AgInGeSe4 in I-4, neutral Ag vacancy, 35-atom cell, from the pure elements | r2SCAN | formation energy 1.31 eV
La3CoGaS7 in P63, neutral Cu interstitial, 24-atom cell, from the pure elements | MACE-MPA-0+D3(BJ) (machine-learned potential) | formation energy 0.77 eV
cubic PtCoSi in #216, neutral Co vacancy defect, 24 atoms per supercell, pure elements as reference | MACE-MPA-0 (machine-learned potential) | formation energy 0.69 eV
rhombohedral Bi2AgPtO6 in #146, neutral antisite Ag on the Bi sublattice (site 2 of 2), 30 atoms per supercell, pure elements as reference | HSE06 (remark: doubtful: it includes the strain energy of another functional's geometry) | formation energy 2.91 eV
orthorhombic Ga3Sc4Si in #25, neutral Si vacancy defect, 32 atoms per supercell, pure elements as reference | HSE06 (remark: doubtful: it includes the strain energy of another functional's geometry) | formation energy 2.86 eV
rhombohedral Al9Mg5 in #166, neutral antisite Mg on the Al sublattice (site 2 of 3), Mg-rich case, periodic cell with 56 atoms | PBEsol | formation energy 0.03 eV
monoclinic In5AsSb4 in #8, neutral H interstitial defect, 30 atoms per supercell, pure elements as reference | HSE06 (remark: doubtful: it includes the strain energy of another functional's geometry) | formation energy 1.44 eV
In3Al4As4Sb3 in P1, neutral Sb-on-In antisite (next to 4 Sb), 42-atom cell, from the pure elements | r2SCAN | formation energy 1.61 eV
trigonal SnPbMgS3 in #156, neutral Pb vacancy defect, 24 atoms per supercell, pure elements as reference | PET-OMat-S (machine-learned potential) | formation energy 0.99 eV
MgCu9In2 in C2/m, neutral B interstitial, 36-atom cell, from the pure elements | PBEsol (remark: doubtful: it relaxed to a cell whose proportions differ from the given one's by over 8%) | formation energy 1.43 eV
monoclinic BaO6Br2 in #15, neutral Ba vacancy defect, 36 atoms per supercell, pure elements as reference | MACE-MPA-0+D3(BJ) (machine-learned potential) | formation energy 9.62 eV
monoclinic GaIn7P6As2 in #6, neutral antisite In on the As sublattice (next to 4 In), 32 atoms per supercell, pure elements as reference | optB86b-vdW (remark: doubtful: it includes the strain energy of another functional's geometry) | formation energy 2.02 eV